{"formula": "polar orthorhombic (Pca21) HfO2", "case": "(111) film at -1% biaxial strain, lowest unconstrained path found for polarization reversal in 32 formula units", "xc": "DFT (PBEsol)", "remark": "not checked against measurements", "ferroelectric switching energy barrier [meV per formula unit]": 38.9}
{"formula": "β-Ga2O3 (C2/m) with substitutional Hf_Ga at a concentration of 1.6×10²¹ cm⁻³ (4.17% of Ga sites)", "case": "neutral dopant in a periodic supercell, site coordinated by 6 O, undoped r2SCAN lattice parameters, C_s site symmetry, without SOC", "xc": "TASK on r2SCAN geometries", "remark": "not checked against measurements", "number of conduction-band electrons per donor": 1}
{"formula": "transformation of H3PO4 plus SiH(OH)2(NHSiH3) into SiH3(NH2) plus P(O)(OH)2(OSiH(OH)2) under aqueous conditions", "case": "1 mol dm⁻³ in pure water, undissociated forms, no explicit solvent", "xc": "ωB97M-V/SMD//B3LYP-D4", "remark": "checked against only a few measurements", "Gibbs free energy of reaction at 25 °C [kJ/mol]": -30.3, "electronic energy change of the reaction [kJ/mol]": -35.1}
{"formula": "In2O3 (amorphous)", "case": "O atom (bonded to 4 In at 2.08 to 2.39 Å), defect-free, melt-quenched sample 4", "xc": "DFT (r2SCAN)", "remark": "such values missed their lab check; a learned potential made the glass", "¹⁷O quadrupole coupling constant (C_Q) [MHz]": -0.87, "quadrupole asymmetry parameter η": 0.60}